First-principles data

| Formula | Case | Method | Remark | Result |
|---|---|---|---|---|
| clean Cu(110) | reaction BuSH → SH* + C4H9* (BuSH = butanethiol), 1.08 nm² surface unit cell | rev-vdW-DF2//r²SCAN+rVV10 | r2SCAN+rVV10 missed its lab check on barriers | activation barrier (from the adsorbed state) 1.04 eV; transition-state energy (relative to the separated reactants) -0.02 eV |
| (2×1)-reconstructed Si(100) carrying one F on every dimer atom | etch step (*Si)2(*SiF)SiF + HF(g) → (*Si)(*SiF)SiF2 + *SiH (HF breaking the Si-Si back bond), surface unit cell of 1.18 nm² | ωB97M-V//r²SCAN+rVV10 with a CCSD(T) cluster correction | r2SCAN+rVV10 missed its lab check on barriers | activation barrier (from the adsorbed state) 1.85 eV; transition-state energy (relative to the separated reactants) 1.48 eV; reverse barrier 2.21 eV |
| amorphous Si2N2O with surface coverages of 1.7 nm⁻² for NH2, 3.4 nm⁻² for OH and 3.4 nm⁻² for NH | reaction O-H* + Si2H6 → O-SiH3* + SiH4, 1.18 nm² surface unit cell | r²SCAN+rVV10 | this method missed its lab check on barriers; its edge-sharing tetrahedra may be unusually reactive; one patch of a glass that a learned potential made; the slab has a lower form | activation barrier (from the adsorbed state) 1.67 eV; transition-state energy (relative to the separated reactants) 1.20 eV |
| (101)-oriented α-cristobalite SiO2 with 4.9 single surface silanol groups per square nanometer | etch step (*O)3SiF + H2(g) → (*O)2SiHF + *OH (H2 breaking the Si-O back bond), 1.63 nm² supercell | HSE06-D3(BJ)//r²SCAN+rVV10 with a CCSD(T) cluster correction | r2SCAN+rVV10 missed its lab check on barriers | activation barrier (from the adsorbed state) 2.80 eV; transition-state energy (relative to the separated reactants) 2.73 eV; reverse barrier 1.23 eV |